Compound, System, Method, Remark, Result
a-In–Ga–Zn–O with cation ratio In:Ga:Zn = 1:1:4, "Zn atom (bonded to 4 O; to 5 O without the defect; 2.23 Å from the defect) at an O vacancy (charge +2; the missing O was bonded to 2 In and 2 Zn; nearest metals Zn at 2.2 Å, Zn at 2.2 Å, Ga at 2.7 Å, In at 2.8 Å and In at 2.9 Å)", HSE06 on r2SCAN geometries, such values missed their lab check; a learned potential made the glass, ⁶⁷Zn quadrupolar coupling constant C_Q -22.0 MHz
InGaZnO4 in a low-density amorphous state at 4.75 g/cm³, "Zn atom (neighbours O at 1.93, 1.96, 2.08 and 2.14 Å; nearest metal In at 3.08 Å; 1.91 Å from the defect) at an O vacancy (charge +2; the missing O was bonded to 1 In, 1 Ga and 2 Zn; nearest metals Zn at 1.9 Å, Ga at 2.2 Å, In at 2.6 Å, Zn at 2.7 Å and Zn at 3.0 Å)", HSE06 on r2SCAN geometries, such values missed their lab check; a learned potential made the glass; includes a lasting rearrangement of the glass, ⁶⁷Zn quadrupolar coupling constant C_Q -26.7 MHz; EFG asymmetry parameter η 0.39
a-In–Ga–Zn–O with cation ratio In:Ga:Zn = 2:1:3, "Zn atom (bonded to 5 O at 1.88 to 2.32 Å), sample 6, generated by quenching, no defect introduced", r2SCAN with semicore states, such values missed their lab check; a learned potential made the glass, ⁶⁷Zn quadrupolar coupling constant C_Q -30.9 MHz
amorphous In-Zn oxide (In:Zn = 1:1), "Zn atom (bonded to 4 O; 3.92 Å from the defect) at an O vacancy holding one H (charge +1; as H on metal; the missing O was bonded to 3 In; nearest metals In at 1.9 Å, In at 2.3 Å, In at 2.6 Å, Zn at 3.3 Å and Zn at 3.3 Å)", LAK on r2SCAN geometries, such values missed their lab check; a learned potential made the glass; includes a lasting rearrangement of the glass, ⁶⁷Zn quadrupolar coupling constant C_Q 35.8 MHz
amorphous gallium zinc oxide with an atomic Ga:Zn ratio of 1:5, "Zn atom (bonded to 3 O and 1 H; to 4 O without the defect; 1.68 Å from the defect) at an O vacancy holding one H (charge +1; as H on metal; the missing O was bonded to 1 Ga and 2 Zn; nearest metals Zn at 1.7 Å, Zn at 1.9 Å, Ga at 2.4 Å, Zn at 2.8 Å and Zn at 2.8 Å)", HSE06 on r2SCAN geometries, such values missed their lab check; a learned potential made the glass, ⁶⁷Zn quadrupolar coupling constant C_Q 22.3 MHz
amorphous indium zinc oxide with an atomic In:Zn ratio of 2:1, "Zn atom (bonded to 4 O; 2.60 Å from the defect) at two interstitial H from a split H2 (charge 0; as one H on metal and a hydroxyl; the metals nearest to either H are Zn at 1.6 Å, Zn at 1.7 Å, In at 2.6 Å, Zn at 2.6 Å and In at 2.6 Å)", LAK on r2SCAN geometries, such values missed their lab check; a learned potential made the glass, ⁶⁷Zn quadrupolar coupling constant C_Q 29.4 MHz
amorphous gallium zinc oxide with an atomic Ga:Zn ratio of 1:1, "Zn atom (bonded to 5 O; 3.63 Å from the defect) at an O vacancy (charge 0; the missing O was bonded to 1 Ga and 2 Zn; nearest metals Ga at 1.5 Å, Zn at 1.6 Å, Zn at 1.7 Å, Zn at 3.5 Å and Zn at 3.6 Å)", LAK on r2SCAN geometries, such values missed their lab check; a learned potential made the glass, ⁶⁷Zn quadrupolar coupling constant C_Q -17.4 MHz
a-In–Ga–Zn–O with cation ratio In:Ga:Zn = 1:2:1, "Zn atom (bonded to 4 O at 1.90 to 2.02 Å), sample 5, generated by quenching, no defect introduced", LAK on r2SCAN geometries, such values missed their lab check; a learned potential made the glass, ⁶⁷Zn quadrupolar coupling constant C_Q 17.4 MHz
a-In–Ga–Zn–O with cation ratio In:Ga:Zn = 3:2:1, "Zn atom (bonded to 4 O; 2.70 Å from the defect) at interstitial H (charge -1; as H on metal; nearest metals Ga at 1.6 Å, In at 2.3 Å, Zn at 2.7 Å, In at 2.8 Å and In at 3.3 Å)", r2SCAN, such values missed their lab check; a learned potential made the glass; usually not the lowest form at this charge, ⁶⁷Zn quadrupolar coupling constant C_Q 25.9 MHz; EFG asymmetry parameter η 0.49
amorphous gallium zinc oxide with an atomic Ga:Zn ratio of 1:2, "Zn atom (bonded to 4 O at 1.95 to 2.04 Å), sample 4, generated by quenching, no defect introduced", r2SCAN with semicore states, such values missed their lab check; a learned potential made the glass, ⁶⁷Zn quadrupolar coupling constant C_Q -17.1 MHz
amorphous gallium zinc oxide with an atomic Ga:Zn ratio of 2:1, "Zn atom (bonded to 4 O and 1 H; to 4 O without the defect; 1.75 Å from the defect) at interstitial H (charge -1; as H on metal; nearest metals Ga at 1.7 Å, Zn at 1.8 Å, Ga at 2.2 Å, Zn at 3.0 Å and Ga at 3.1 Å)", LAK on r2SCAN geometries, such values missed their lab check; a learned potential made the glass; usually not the lowest form at this charge, ⁶⁷Zn quadrupolar coupling constant C_Q -9.4 MHz
a-In–Ga–Zn–O with cation ratio In:Ga:Zn = 1:3:6, "Zn atom (bonded to 4 O at 1.90 to 2.07 Å), sample 8, generated by quenching, no defect introduced", LAK on r2SCAN geometries, such values missed their lab check; a learned potential made the glass, ⁶⁷Zn quadrupolar coupling constant C_Q -26.1 MHz